Calculated properties

When the etch step (*O)Si(OH)3 + H2O(g) + H2O(g) → *OH + H2O(g) + Si(OH)4(g) (H2O breaking the last Si-O back bond, with a second H2O as the proton's relay; once the site has reacted with 2 H2O) on amorphous SiO2 with a surface concentration of 1.4 free –OH sites/nm² (at the Si atom initially coordinated to four O atoms at 1.62, 1.62, 1.63 and 1.64 Å, breaking the 1.64 Å bond, 1.45 nm² supercell) is calculated with r2SCAN+rVV10 (remark: one patch of a glass that a learned potential made; one site of one small amorphous model; the surface is metastable, as it has a lower form), the energy of the highest occupied state of the initial slab, referenced to vacuum is -7.96 eV, the E_LUMO (slab, before reaction, vs. vacuum) is -2.33 eV and the difference in outward supercell dipole between the transition state and the starting surface (TS minus surface) is 0.57 e Å.
We ran r2SCAN+rVV10 on the etch step (*N)2(*NH)Si(OH) + HF(g) + NH3(g) → (*N)2(*NH)SiF + H2O(g) + NH3(g) (HF replacing OH, with NH3 as the proton's relay) on β-Si3N4(0001) with surface group densities of 6.0 nm⁻² for OH and 6.0 nm⁻² for NH (simulation cell of 1.50 nm²) (remark: one edge is a state of the slab's back; the surface is metastable, as it has a lower form) and found that its energy of the highest occupied state of the initial slab, referenced to vacuum is -6.62 eV, its E_LUMO (slab, before reaction, vs. vacuum) is -2.00 eV, its slab HOMO energy vs. vacuum after reaction, with any gas-phase product removed is -6.57 eV and its slab LUMO energy vs. vacuum after reaction, with any gas-phase product removed is -1.98 eV.